| Crystal | Space group | Case | Functional | Remark | Result |
|---|---|---|---|---|---|
| Zr6CuPb2 | P-62m | - | r²SCAN | - | shear modulus 57 GPa; Young's modulus (Y) 145 GPa |
| Lu₂Se(10-12) | P6₃/mmc, No. 194 | - | r2SCAN+rVV10 | - | γ_surf 1.18 J m⁻² |
| SbSiTe3 | R-3 | carriers: electrons, per-atom: 0.02 | r²SCAN | - | r2SCAN superconducting transition temperature at a doping of 0.02 electrons per atom 1.2 K; superconducting Tc from an anisotropic r2SCAN calculation with 0.02 extra electrons/atom 1.3 K; r2SCAN electron-phonon coupling constant λ at a doping of 0.02 electrons per atom 0.53; logarithmic moment ω_log of the r2SCAN Eliashberg spectral function at a doping level of 0.02 e⁻/atom 7.8 meV |
| orthorhombic silver chromate | - | - | AMSET (on r2SCAN's bands) | - | electron mobility in the photodiode 0.8 cm²/(V s); μh (photodiode) 0.3 cm²/(V s) |
| GaSn₂Bi | R3m, No. 160 | - | r2SCAN+rVV10 | - | volume 33.3 Å³/atom |
| HfMn6Ge6 | P6/mmm | - | Meep, on r2SCAN | - | polarization extinction ratio (PER) of the wire grid at 365 nm 35.3 dB; transmission of the wire grid at 365 nm 64 % |
| SrLa₂Cu₆ | P6/mmm, No. 191 | - | r²SCAN | - | shear modulus 16 GPa; Young's modulus (Y) 45 GPa |
| LaNd3Ga4O12 | Pm | - | r²SCAN | - | B0 184 GPa |
| Mg₅TeSe₄ | I-4m2, No. 119 | - | G0W0 with spin-orbit coupling | - | theoretical band gap 3.66 eV |
| CBTSe | Ama2, No. 40 | - | r2SCAN+rVV10 | - | lattice thermal conductivity along the most conductive direction at 300 K (BTE, r2SCAN) 1.54 W/(m·K) |
| Mg₂V₃O₈ | P6₃mc, No. 186 | - | r2SCAN+U | the magnetic order is undecided | net magnetic moment μ 0.23 μ_B/atom |
| Au2SnO3 | P212121 | - | G0W0 from r2SCAN (with r2SCAN's spin-orbit coupling added) | - | theoretical minimum direct band gap (G0W0+SOC) 1.29 eV; smallest vertical gap minus band gap by single-shot GW including spin-orbit effects 0.03 eV |
| SmScSe₃ | Pnma, No. 62 | - | HSE06 | - | volumetric mass density 5.80 g/cm3; formation energy with respect to competing phases 6 meV per atom |
| Zn₄BeS₅ | I-4m2, No. 119 | - | HSE06 | - | theoretical minimum direct energy gap 3.80 eV |
| Ag3SnTe3 | R-3 | - | HSE06 | - | volumetric mass density 7.05 g/cm3; formation energy with respect to competing phases 49 meV per atom |
| Sc4Bi3Se | R-3m | - | r²SCAN | - | shear modulus 40 GPa; Young's modulus (Y) 100 GPa |